| compound | space group | theory | result |
|---|---|---|---|
| apatite-type Ba2La3Si3O12F | - | r²SCAN | max. phonon frequency 984 1/cm; frequency of the uppermost LO branch as q → 0 984 1/cm; phonon band centre 376 1/cm; Debye temp. (from avg. phonon frequency) 721 K; maximum phonon gap width Δω_max 272 1/cm; zero-point energy 69.9 meV/atom |
| NbGe2 | P6422 | r²SCAN | max. phonon frequency 272 1/cm; phonon band centre 177 1/cm; Debye temp. (from avg. phonon frequency) 340 K; maximum phonon gap width Δω_max 0 1/cm; zero-point energy 33.0 meV/atom; constant-volume specific heat capacity at 298 K 0.295 kJ/(kg K) |